Relaxed structures from a DFT study of Ru substituting for Co at the Σ9 (221)[1-10] symmetric tilt grain boundary in fluorite CoSi2

They can include metastable forms and reference structures, such as a clean host or a free molecule. Learned potentials proposed many of the starting structures, and made any amorphous part.

A bicrystal and its third vector (Co83RuSi168), relaxed in r2SCAN:
252
Lattice="11.276 0 0.0016 0 11.276 0.0072 0.0036 0.016 25.0107" pbc="T T T"
Si 0.951 6.167 0.241
Si 4.71 6.167 0.238
Si 8.467 6.167 0.238
Co 2.831 4.994 0.593
Co 6.588 4.993 0.592
Co 10.346 4.994 0.593
Si 0.949 3.66 0.813
Si 4.708 3.658 0.811
Si 8.466 3.658 0.811
Si 2.828 9.247 1.075
Si 6.587 9.248 1.075
Si 10.347 9.247 1.075
Co 0.949 8.098 1.359
Co 4.707 8.1 1.355
Co 8.467 8.1 1.355
Si 2.829 6.863 1.878
Si 6.587 6.864 1.875
Si 10.346 6.863 1.878
Si 0.951 1.269 1.998
Si 4.708 1.266 1.996
Si 8.469 1.266 1.996
Co 2.828 0.004 2.107
Co 6.588 0.004 2.107
Co 10.349 0.004 2.107
Si 2.829 4.387 2.745
Si 6.588 4.387 2.743
Si 10.347 4.387 2.744
Si 0.95 9.985 2.723
Si 4.708 9.986 2.72
Si 8.468 9.986 2.72
Co 0.95 3.141 3.11
Co 4.708 3.14 3.107
Co 8.468 3.14 3.107
Si 2.83 1.875 3.578
Si 6.588 1.875 3.577
Si 10.347 1.875 3.578
Si 0.95 7.499 3.619
Si 4.709 7.501 3.615
Si 8.467 7.501 3.615
Co 2.831 6.267 4.076
Co 6.588 6.269 4.071
Co 10.345 6.267 4.076
Si 2.829 10.662 4.415
Si 6.588 10.661 4.414
Si 10.347 10.662 4.415
Si 0.95 5.006 4.507
Si 4.71 5.005 4.502
Si 8.466 5.005 4.502
Co 0.95 9.412 4.889
Co 4.708 9.412 4.886
Co 8.468 9.412 4.886
Si 0.95 2.524 5.357
Si 4.71 2.524 5.353
Si 8.467 2.524 5.353
Si 2.829 8.151 5.394
Si 6.588 8.152 5.39
Si 10.348 8.151 5.394
Co 2.831 1.26 5.766
Co 6.588 1.258 5.765
Co 10.345 1.26 5.766
Si 0.95 0.005 6.225
Si 4.709 11.279 6.235
Si 8.467 11.279 6.235
Si 2.827 5.636 6.274
Si 6.588 5.634 6.264
Si 10.35 5.636 6.274
Co 0.95 4.378 6.73
Co 4.709 4.379 6.723
Co 8.467 4.379 6.723
Si 2.831 3.113 7.139
Si 6.588 3.111 7.132
Si 10.345 3.113 7.139
Si 0.95 8.764 7.109
Si 4.709 8.762 7.101
Si 8.467 8.762 7.101
Co 2.827 7.503 7.612
Co 6.588 7.502 7.604
Co 10.349 7.503 7.612
Si 2.835 0.626 7.985
Si 6.589 0.631 7.987
Si 10.342 0.626 7.985
Si 0.95 6.249 8.101
Si 4.711 6.251 8.08
Si 8.466 6.251 8.08
Co 4.713 10.642 8.421
Co 8.464 10.642 8.421
Co 0.95 10.652 8.419
Si 0.951 3.724 8.905
Si 4.725 3.76 8.904
Si 8.452 3.76 8.904
Si 2.828 9.42 8.88
Si 6.589 9.412 8.883
Si 10.349 9.42 8.88
Co 2.844 2.481 9.38
Co 6.588 2.493 9.386
Co 10.333 2.481 9.38
Si 4.718 1.24 9.758
Si 8.459 1.24 9.758
Si 0.951 1.257 9.752
Si 6.589 6.944 9.771
Si 2.866 6.956 9.778
Si 10.311 6.956 9.778
Co 4.733 5.64 10.388
Co 8.444 5.64 10.388
Si 2.917 4.316 10.517
Si 10.26 4.316 10.517
Si 6.588 4.357 10.508
Ru 0.951 5.598 10.581
Si 0.951 10.082 10.617
Si 4.719 10.064 10.622
Si 8.458 10.064 10.622
Co 2.84 8.846 11.141
Co 6.589 8.82 11.149
Co 10.338 8.846 11.141
Si 4.708 7.676 11.425
Si 8.47 7.676 11.425
Si 0.951 7.782 11.52
Si 2.84 1.979 11.698
Si 6.589 1.987 11.694
Si 10.338 1.979 11.698
Co 4.715 0.649 11.919
Co 8.463 0.649 11.919
Co 0.951 0.669 11.911
Si 6.589 10.749 12.271
Si 2.828 10.765 12.272
Si 10.35 10.765 12.272
Si 2.777 5.146 12.725
Si 6.589 5.132 12.732
Si 10.401 5.146 12.726
Co 4.697 6.294 13.094
Co 8.48 6.294 13.094
Co 0.951 6.368 13.173
Si 6.589 7.625 13.324
Si 2.854 7.661 13.342
Si 10.324 7.661 13.342
Si 0.951 2.064 13.577
Si 4.707 2.051 13.578
Si 8.471 2.051 13.578
Co 2.831 3.209 13.859
Co 6.589 3.2 13.854
Co 10.347 3.209 13.859
Si 4.71 4.437 14.384
Si 8.468 4.437 14.384
Si 0.951 4.451 14.399
Si 2.835 10.043 14.517
Si 6.589 10.036 14.511
Si 10.343 10.043 14.517
Co 0.951 0.026 14.603
Co 4.712 0.027 14.62
Co 8.466 0.027 14.62
Si 2.83 1.324 15.229
Si 6.589 1.322 15.232
Si 10.347 1.324 15.229
Si 4.71 6.915 15.247
Si 8.468 6.915 15.247
Si 0.951 6.928 15.313
Co 2.84 8.174 15.638
Co 6.589 8.16 15.617
Co 10.338 8.174 15.638
Si 2.83 3.803 16.125
Si 6.589 3.803 16.115
Si 10.348 3.803 16.125
Si 0.951 9.435 16.093
Si 4.717 9.433 16.096
Si 8.461 9.433 16.096
Co 0.951 5.031 16.604
Co 4.708 5.036 16.582
Co 8.47 5.036 16.582
Si 0.951 0.646 16.923
Si 4.711 0.646 16.929
Si 8.467 0.646 16.929
Si 2.835 6.299 17.022
Si 6.589 6.298 17.014
Si 10.343 6.299 17.022
Co 2.83 1.892 17.398
Co 6.589 1.898 17.399
Co 10.347 1.892 17.398
Si 0.951 3.148 17.912
Si 4.708 3.154 17.904
Si 8.469 3.154 17.904
Si 2.832 8.786 17.881
Si 6.589 8.78 17.868
Si 10.346 8.786 17.881
Co 4.712 10.049 18.284
Co 8.465 10.049 18.284
Co 0.951 10.051 18.281
Si 2.832 0.028 18.735
Si 6.589 0.031 18.734
Si 10.346 0.028 18.735
Si 0.951 5.672 18.792
Si 4.71 5.672 18.779
Si 8.468 5.672 18.779
Co 2.83 6.928 19.243
Co 6.589 6.926 19.24
Co 10.347 6.928 19.243
Si 2.831 2.543 19.615
Si 6.589 2.543 19.615
Si 10.346 2.543 19.615
Si 0.951 8.195 19.652
Si 4.711 8.193 19.653
Si 8.467 8.194 19.653
Co 0.951 3.802 20.126
Co 4.71 3.806 20.12
Co 8.467 3.806 20.12
Si 0.951 10.674 20.505
Si 4.71 10.675 20.505
Si 8.467 10.675 20.505
Si 2.83 5.054 20.594
Si 6.589 5.055 20.594
Si 10.347 5.054 20.594
Co 2.83 0.661 20.936
Co 6.589 0.662 20.935
Co 10.348 0.661 20.936
Si 0.951 1.892 21.396
Si 4.709 1.894 21.392
Si 8.468 1.894 21.392
Si 2.83 7.545 21.432
Si 6.588 7.544 21.429
Si 10.346 7.545 21.432
Co 0.951 8.808 21.901
Co 4.71 8.809 21.9
Co 8.467 8.809 21.9
Si 0.951 4.379 22.29
Si 4.71 4.379 22.287
Si 8.467 4.379 22.287
Si 2.83 10.057 22.266
Si 6.589 10.057 22.266
Si 10.347 10.057 22.266
Co 2.83 5.674 22.901
Co 6.588 5.675 22.906
Co 10.346 5.674 22.901
Si 0.95 6.935 23.013
Si 4.709 6.938 23.013
Si 8.467 6.938 23.013
Si 2.83 1.257 23.132
Si 6.589 1.257 23.131
Si 10.348 1.257 23.132
Co 0.951 2.494 23.655
Co 4.71 2.494 23.65
Co 8.468 2.494 23.65
Si 2.831 3.641 23.935
Si 6.589 3.64 23.934
Si 10.348 3.641 23.935
Si 0.951 9.33 24.197
Si 4.71 9.332 24.195
Si 8.468 9.332 24.195
Co 2.83 10.664 24.417
Co 6.588 10.665 24.416
Co 10.347 10.664 24.417
Si 0.95 0.562 24.773
Si 4.708 0.564 24.77
Si 8.467 0.564 24.77
